cubic diamond (C), Ge_C–C_i complex, charge -1, spin 1/2, about Cs symmetry, nucleus: C with 4 C at 1.44 to 1.60 Å, 2.26 Å from the atom with the most spin, mean of 2 alike by r2SCAN on HSE06 geometries => spin-up minus spin-down electron count in the atom's Voronoi cell 0.029 electrons
ordered In0.5Ga0.5As, knocked-on gallium atom, CuAu-ordered zinc blende, PKA bonded to 4 As, 144-atom supercell, 0 K, recoil ≈3° off [100], 51° from the nearest bond direction, impact parameter 1.9 Å to the As atom 4.5 Å ahead, single trajectory at E_PKA = 17.2 eV by r²SCAN (remark: not checked against measurements) => maximum potential energy along the trajectory relative to the perfect crystal 13.73 eV
Si2N2O [Cmc21], cleavage on the (100) plane, sinoite structure, axes c < b < a, a cut that shares one atomic plane's atoms between the two sides, with O outermost on both sides, reconstructed in a cell of 7.33 × 7.33 Å at 97° by PBEsol on rescaled r2SCAN geometries (remark: not checked against measurements; may be of another magnetic state; may depend on the slab's thickness; the clean faces are a reconstruction, which may need heat to form; the slab may have begun to change phase, so it may depend on the thickness) => relaxed W_sep (two-surface total, lowest-energy r2SCAN geometry found) 3.88 J/m²
initially bare amorphous HfO2 surface with O replaced by 2 Cl (0.8 per nm²), recoil ejection of Cl from the surface, 1.19 nm² slab at 0 K, Cl launched along the outward normal from 0.44 Å below the top atom, 2 bonds to substrate Hf by r²SCAN (remark: a learned potential made the glass) => ⟨d(Cl-Hf)⟩ to the surface before the kick 2.60 Å, Bader effective charge of the struck chlorine atom before momentum transfer -0.68 e, mean Bader charge on the bonded Hf neighbors before the kick 2.59 e
a-SiO2 surface at a coverage of 4.1 F nm⁻², etch step (*O)3SiF + CF2(g) → (*O)2SiF-CF2-*O (CF2 inserting into the Si-O back bond), initial-state d(Si–F) = 1.56 Å, d(Si–O) = 1.61, 1.62, 1.64 Å, broken bond 1.62 Å, 1.45 nm² surface cell by HSE06-D3(BJ)//r2SCAN+rVV10 with a CCSD(T) cluster correction (remark: r2SCAN+rVV10 missed its lab check on barriers; one patch of a glass that a learned potential made; one site of one small amorphous model; the surface is metastable, as it has a lower form) => energy barrier from the adsorbed reactants to the transition state 0.99 eV, saddle-point energy relative to the separated-reactant asymptote 0.73 eV, E_a (reverse) 1.82 eV, overall E_a (max. rise from any state to a later state) 0.99 eV
beta-Ga2O3 [C2/m], W_Ga, charge +1, spin 1, on the Ga site with 6 O at a mean 2.00 Å, about C1 symmetry, nucleus: O with 2 Ga at 1.84 to 1.95 Å and 1 W at 2.04 Å, 2.04 Å from the atom with the most spin by HSE06 => a_iso(¹⁷O) -1.67 MHz, ¹⁷O anisotropic HFCC A_aniso (A∥ = A_iso + 2A_aniso) -3.85 MHz, ¹⁷O quadrupole coupling constant 4.90 MHz, η_Q 0.47, spin-up minus spin-down electron count in the atom's Voronoi cell 0.102 electrons, PAW-sphere p spin population of the atom 0.036 electrons
O vacancy with added 2 F near the interface of Al-doped HfO2/SiO2 on Si(001), 0.5 Å into the amorphous SiO2 from interface 2, the first interface of SiO2 with HfO2 by HISS (remark: one site in one model; shallow levels aren't counted) => most stable charge state over the full Si bandgap 0.00 e
conversion of adsorbed Ir(acac)3 into adsorbed Ir(acac)2 plus adsorbed acac on Ir(111) covered beforehand with 3.1 C2H5 per nm², 1.61 nm² cell, acac: acetylacetonate by harmonic transition-state theory on r2SCAN+rVV10//rev-vdW-DF2 (remark: the same calculation in rev-vdW-DF2 missed its lab check on clean surfaces' barriers; DFT didn't follow the whole path; may be too fast, as any rise to the separated fragments isn't counted) => log10(k_f/s⁻¹) at 200 °C -3.6, log10(k_f/s⁻¹) at 300 °C -0.8, log10(k_f/s⁻¹) at 400 °C 1.2
CHCHCCHCCH* → CHCCHCCHC* + H* on Rh(100) by r2SCAN+rVV10//rev-vdW-DF2 (remark: not checked against measurements) => reaction energy E_rxn, non-interacting separate adsorbates -0.04 eV
gaseous Cr(OH), name: hydroxochromium by G0W0@ωB97X-D3(BJ)//ωB97X-D3(BJ) (remark: not checked against measurements) => binding energy of occupied level 1, counted from the highest, with levels of like energy grouped 7.6 eV, binding energy of occupied level 2, counted from the highest, with levels of like energy grouped 8.3 eV, binding energy of occupied level 3, counted from the highest, with levels of like energy grouped 9.0 eV, binding energy of occupied level 4, counted from the highest, with levels of like energy grouped 10.4 eV, binding energy of occupied level 5, counted from the highest, with levels of like energy grouped 10.9 eV, binding energy of occupied level 6, counted from the highest, with levels of like energy grouped 11.2 eV
NNb [P-6m2], bismuth diffusion by exchange with a vacancy, occupying the Nb lattice site, associated with a missing Nb atom by RPBE on r2SCAN geometries (remark: the same calculation in r2SCAN missed its lab check) => diffusion activation energy at constant vacancy concentration 2.36 eV
AsGa, S_As–Sn_Ga complex, most stable geometry for each charge state by DD-r2SCAN (remark: the pair may not be bound) => Ω_rel for q = +2 with E_F at the valence-band maximum 12.0 Å³, relaxation volume in charge state +2 with the Fermi level at the conduction band minimum 48.5 Å³, slope of defect formation energy vs. (001) biaxial tensile strain, charge state +2, Fermi level at VBM -64 meV/%, dE_f/dε for uniaxial stress ∥ [110] (ε > 0 in tension, q = +2, E_F = E_VBM, min. over orientations) -33 meV/%, formation energy change per unit tensile strain under [110] uniaxial stress, highest value over orientations, q = +2, E_F at the valence band maximum -30 meV/%
bulk SiGe (F-43m) in which 1.56% of the germanium sites are occupied by beryllium (impurity density 3.7×10²⁰ cm⁻³), ordered alloy, neutral dopants in a periodic supercell, undoped r2SCAN lattice parameters by r²SCAN (remark: the same calculation in HSE06 missed its lab check) => spin-orbit-induced change in the Drude effective mass of the dopant-free host with the same number of holes in rigid bands 8 %
Cu substituting for Ti at the Σ13 (510)[001] symmetric tilt grain boundary in rock-salt TiN, 1 solute atom per 0.91 nm² by RPBE (remark: not checked against measurements) => ΔW_sep per solute atom (Rice-Wang), as-cleaved solute site, negative for embrittlement 0.27 eV
the aqueous cleavage of the Hf-O bond of Hf(OH)3-OTi(OH)3 (a cluster model of doped or mixed HfO2) by F⁻, 3 further explicit waters, etchant at 1 mol/L, a path on which the metal first binds the new group by PBE0-D3(BJ)/SMD//B3LYP-D4 (remark: this method missed its lab check; the metal has fewer neighbors than in many solids, so may react far more easily than its film; the metal may hold too few waters; ωB97M-V's barriers on metals are below measured ones; forms with a further bridge, which can be much lower, were left out) => overall free-energy barrier ΔG‡ (25 °C, largest climb from the reactants or any earlier minimum) 63.6 kJ mol⁻¹, log10 of the Eyring rate constant per bond (s⁻¹) at 25 °C and 1 M etchant 1.7
single Re atom adsorbed on Pt(111) by r2SCAN+rVV10 (remark: this method missed its lab check on metal adatoms; the program warned about an electronic state) => adsorption energy referenced to the isolated gas-phase atom (negative if bound) -5.213 eV
amorphous In-Ga-Zn oxide (In:Ga:Zn = 1:3:6), Zn atom (neighbours O at 1.88, 1.93 and 2.00 Å; nearest metal Zn at 2.63 Å; 1.56 Å from the defect) at an O vacancy with one H 4.0 Å away (charge 0; as H on metal; the missing O was bonded to 1 Ga and 3 Zn; the metals nearest to the vacant site are Zn at 1.6 Å, Zn at 1.7 Å, Zn at 1.8 Å, Zn at 3.5 Å and Zn at 3.5 Å) by LAK on r2SCAN geometries (remark: not checked against measurements; a learned potential made the glass; the isotropic part lacks core polarization; this form is never the stable one in HSE06) => isotropic ⁶⁷Zn hyperfine coupling constant 44.9 MHz, ⁶⁷Zn hyperfine tensor eigenvalue closest to zero 31.8 MHz, zinc-67 principal hyperfine parameter A of intermediate magnitude 40.6 MHz, ⁶⁷Zn hyperfine principal value (largest in magnitude) 62.2 MHz
alpha-Al2O3, Ga_Al–Zr_Al complex, charge 0, spin 1/2, about C1 symmetry, nucleus: Ga with 6 O at 1.89 to 2.08 Å, part of the defect, 2.85 Å from the atom with the most spin by HSE06 (remark: this charge is never the stable one) => ⁶⁹Ga nuclear quadrupole coupling eQV_zz/h 13.4 MHz, η_Q 0.08, spin-up minus spin-down electron count in the atom's Voronoi cell 0.002 electrons, d-projected spin magnetization within the atom's PAW sphere 0.001 electrons
clean TaC(100) surface, recoil ejection of Ta from the surface, 0.79 nm² slab at 0 K, Ta launched along the outward normal from 0.18 Å below the top atom, 5 bonds to substrate C by r²SCAN (remark: not checked against measurements) => unrelaxed binding energy of Ta (cost of removal as a neutral atom, all atoms fixed) 12.87 eV
H-terminated Ge(100)-(2×1) (one H per dimer atom), etch step (*Ge)2(*GeH)GeBr + H2O(g) → (*Ge)2GeBr(OH) + *GeH2 (H2O breaking the Ge-Ge dimer bond), 1.28 nm² supercell by RPBE//r2SCAN+rVV10 (remark: r2SCAN+rVV10 missed its lab check on barriers) => energy barrier from the adsorbed reactants to the transition state 1.51 eV, saddle-point energy relative to the separated-reactant asymptote 1.55 eV, E_a (reverse) 0.92 eV, overall E_a (max. rise from any state to a later state) 1.55 eV
short-circuited Mo(110)/wurtzite Al0.67Sc0.33N(0001)/Mo(110) capacitor, 8 cation planes thick, ordered alloy with zigzag chains of the rarer cation, bcc Mo strained to fit the film, single domain, with In in place of all the outermost cations at its top interface, polarized away from the top interface by PBEsol on r2SCAN+rVV10 geometries (remark: not checked against measurements; an interface reacted) => top-interface n-type SBH change from its stoichiometric value 0.36 eV
Cu [Fm-3m], Co_Cu + B_i defect complex, supercell size: 108 sites by r²SCAN (remark: not checked against measurements; the lone B has another site of nearly the same energy; the functionals find different magnetic states; a lower filling of the d orbitals may be missing; only an order of magnitude, with no vibrational entropy) => log10 of the equilibrium association constant K = [XY]/([X][Y]) in dilute solution at 100 °C (pair and free-solute concentrations per host atom) 6.0, log10 of the equilibrium association constant K = [XY]/([X][Y]) in dilute solution at 400 °C (pair and free-solute concentrations per host atom) 3.7
SiO2 on Si0.5Ge0.5(001) coherently strained to Si, Si dangling bond (backed by two Si and one Ge, a model of the Pb1 centre) near the interface, 1.0 Å into the Si0.5Ge0.5 from interface 1, total charge 0, reaction: Si• + NH3 → Si-NH2 + H by r2SCAN+rVV10 (remark: one path at one site in one model; the bonds that change differ from those named; the released atom ends up bonded, not free; not checked against measurements) => initial-state energy relative to the isolated neutral dangling bond and gas-phase NH3 -0.25 eV, energy at the top of the minimum-energy path relative to the unreacted neutral dangling bond and isolated NH3 1.43 eV
W [Im-3m], Al_W + O_i defect complex, 108-site cell, d_pair = 4.28 Å, 1 host neighbor in common, CN(O–W) = 4 by r²SCAN => relaxation volume difference ΔΩ_rel (pair minus sum of isolated defects) 0.0 Å³, maximum host-atom displacement 0.21 Å, q_Bader(Al) 1.59 e, nearest Al–W separation 2.77 Å, displacement of Al from the ideal lattice site 0.00 Å, q_Bader(O) -1.27 e
the aqueous cleavage of the Si-Ge bond of SiH(GeH3)2-GeH3 (a cluster model of SiGe) by F⁻ with NH4⁺, 3 further explicit waters, etchant at 1 mol/L, its parts already together, associative path by B3LYP-D4/C-PCM (remark: this method missed its lab check; ωB97M-V's barriers for Ge and SiGe are far above those from measured etch rates) => ΔG(lower → upper point) at T = 25 °C using the barrier-determining pair from ωB97M-V 113.6 kJ mol⁻¹
decomposition of surface-bound RuCl2(CO)3 to surface-bound RuCl(CO)3 and Cl on Ru(0001) with 7.9 coadsorbed O atoms per nm², 1.02 nm² surface supercell by harmonic transition-state theory on optB88-vdW//rev-vdW-DF2 (remark: the same calculation in rev-vdW-DF2 missed its lab check on clean surfaces' barriers; the barrier may be too high, as the path starts above the reactants' lowest state; may be too fast, as any rise to the separated fragments isn't counted) => log10(k_f/s⁻¹) at 200 °C 5.2, log10(k_f/s⁻¹) at 300 °C 6.5, log10(k_f/s⁻¹) at 400 °C 7.3, base-10 logarithm of the reaction probability per incident gas molecule at 300 °C, if not blocked by the layer 0.0
Si/Ti-terminated Ti5Si3(0001) with O at the transition state for inward diffusion, 10.4 O/nm² (5/cell), weakest-bound adatom, surface ↔ subsurface (≤ 2.15 Å deep), most stable site of each, rest on the surface by rev-vdW-DF2 (remark: the saddle leads to a state with another adatom moved) => O vibrational frequency (lower of two transverse modes, frozen lattice) 497 1/cm, larger of the two oxygen normal-mode frequencies transverse to the reaction path with the host immobilized 764 1/cm
α-MoTe2, Na_Mo by r2SCAN+rVV10 (remark: this charge state isn't settled) => Q_Bader(Na), q = 0 0.79 e, Q_Bader(Na), q = -1 0.79 e, Q_Bader(Na), q = -3 0.79 e
amorphous SiO2 with one OH group to six Si (modelled as Si36O75H6), reaction Si-OH + H2S → Si-SH + H2O of one molecule with one Si-OH bond, at one 1.61 Å bond picked as typical, with the attacked Si bonded to 4 O, and the leaving O to 1 H and 1 Si at an angle of 120° to the bond by rev-vdW-DF2 on r2SCAN+rVV10 geometries (remark: barely checked against measurements; the glass is a bond-switching model; probably about 0.2 eV too low, to judge by coupled cluster on molecules) => TS energy (relative to the isolated molecule and bare glass) 1.42 eV, energy barrier relative to the most stable pre-reaction complex at the bond 1.85 eV
AlN, Mo_Al, N↑ − N↓ equivalent to 0 μB at q = +3 and 1 μB at q = +2 by HISS => configuration-coordinate difference ΔQ between the q = +3 and q = +2 equilibrium geometries 1.17 amu^½ Å, largest shift in atomic position between the relaxed +3 and +2 charge states 0.08 Å
NiAl [Pm-3m], Os migration by the vacancy mechanism, on Ni's site, paired with a vacancy of Ni by r²SCAN (remark: this method missed its lab check) => diffusion activation energy at constant vacancy concentration 3.92 eV
IrO2 [P42/mnm], Fe_Ir by RPBE on r2SCAN geometries (remark: not checked against measurements) => defect formation energy of dissolved Fe, chemical potentials fixed by bulk Fe and bulk Ir -1.33 eV